## Al2Y (Fd-3m), interstitial O
r2SCAN meta-GGA results
relaxation volume (192-site supercell): 7.5 Å³
distance from the defect atom to the nearest Al atom: 1.84 Å
Bader charge of the O defect atom: -1.75 e

## hydroxylated α-cristobalite SiO<sub>2</sub>(101) (single silanols, 4.9 OH/nm²), Cl atom (bonded to Mo; one of 4 alike) of intact adsorbed MoOCl4, adsorbate coverage of 0.61 per nm²
r2SCAN+rVV10 results
bond length Cl-Mo: 2.30 Å
height above the adsorbate-free surface's top heavy atom: 1.3 Å

## amorphous In-Zn-O with In:Zn = 1:1, In atom (bonded to 6 O; to 5 O without the defect; 2.89 Å from the defect) at interstitial H (charge +1; as a hydroxyl; nearest metals In at 2.6 Å, Zn at 2.6 Å, In at 2.7 Å, In at 2.9 Å and In at 3.0 Å)
r2SCAN meta-GGA results
remark: such values missed their lab check, which had only other elements; a learned potential made the glass; includes a lasting rearrangement of the glass
quadrupole coupling C_Q of ¹¹⁵In: -148 MHz
field-gradient asymmetry η: 0.71

## clean Si(001)-2×1, strained by −3.0% in its plane, reaction Ga (adatom) + Si (top layer) → Ga (top layer) + Si (adatom) (incorporation of an adatom), 2.22 nm² cell
r2SCAN+rVV10 results
remark: not checked against measurements
incorporation energy (negative if favourable): 0.17 eV

## atomic H adsorbed on Ru(0001) precovered with 1.3 (EtCp) per nm², 1.59 nm² cell
rev-vdW-DF2 results
net Bader charge on the adsorbate: -0.27 e
work function change on adsorption: -0.14 eV
highest harmonic wavenumber of the adsorbate: 1101 cm-1

## HCOOH adsorbed on hydroxylated m-HfO<sub>2</sub>(-111), 2.3 terminal + 2.3 bridging OH nm⁻², 0.76 intact molecules per nm²
ωB97M-V//r2SCAN+rVV10 results
remark: not checked against measurements; at best metastable, as a reacted form is lower in r2SCAN+rVV10
adsorption energy (negative if bound): -1.46 eV

## dimerized Si(100) slab (2×1 reconstruction, one terminal H per dimer atom), gain peak (mostly the umbrella of CH3 bonded to Al) in the infrared difference spectrum (after less before, reacting groups only, field normal to the surface, 20 cm-1 line width) of the step Si-H* + AlMe3 → Si-AlMe2* + CH4, computational cell 1.2 nm² in area
r2SCAN+rVV10 results
remark: not checked against measurements; this method's intensities are noisy on Si and Ge, and weak ones by twofold or more; the product may have lower forms
infrared intensity gained (per cell, as that of one line of the same height): 12 km/mol

## InGaZnO<sub>4</sub> (IGZO) (No. 10), Sb on the Ga site, cation-ordered structure, total magnetic moment 0 μB for q = +2 and 1 μB for q = +1
HISS results
remark: one charge is never the lowest (negative U)
mass-weighted displacement ΔQ between the charge states (+2/+1): 3.61 amu^½ Å
largest displacement of an atom between the charge states (+2/+1): 0.22 Å

## fourth transition state in the aqueous cleavage of the Si-H bond of Si(GeH3)F2-H (a cluster model of SiGe) by F⁻, 3 further explicit waters, etchant at 1 mol/L, associative path; at this point: Si-H breaks and 3 H transfers
B3LYP-D4/C-PCM results
Si-H distance (bond to the leaving group): 1.646 Å
magnitude of the imaginary frequency: 737 cm-1

## wurtzite AlN with Si on 6.25% of the cation sites and compensating vacancies on 2.08% of the cation sites, stress-free, one quasi-random Al44Si3N48 cell, lowest unconstrained path found for polarization reversal in 48 formula units
r2SCAN+rVV10 results
remark: not checked against measurements
switching barrier: 69.5 meV per formula unit

## gas-phase reaction BiH2Cl → BiH + HCl
ωB97M-V results
magnitude of the transition state's imaginary frequency: 883 cm-1
Bi-H distance in the transition state (breaking bond): 2.008 Å
Bi-Cl distance in the transition state (breaking bond): 2.725 Å
Cl-H distance in the transition state (forming bond): 1.507 Å

## Ti + Br system (two neutral atoms in free space), lowest-energy electronic state found
scalar-relativistic r2SCAN results
highest occupied orbital energy (0.25 Å apart): -1.44 eV
highest occupied orbital energy (0.3 Å apart): -2.54 eV
highest occupied orbital energy (0.35 Å apart): -2.63 eV
highest occupied orbital energy (0.4 Å apart): -3.49 eV
highest occupied orbital energy (0.45 Å apart): -3.48 eV
highest occupied orbital energy (0.5 Å apart): -3.38 eV